Simulation summary

At the PBEsol level, a film with its surfaces parallel to the (110) planes of Co2GaAl (about 8 Å thick) shows an electron work function of 4.95 eV.